First-principles data

formula	case	functional	remark	barrier to permeation (highest point of the easiest path through the glass, relative to the free gas, median over 5 cells) [eV]
non-crystalline SiCN hydrogenated to 21 at.% H (cell formula Si46N32C26H28)	one Kr atom	rev-vdW-DF2 on r2SCAN+rVV10 geometries	not checked against measurements; the glass is a bond-switching model	3.56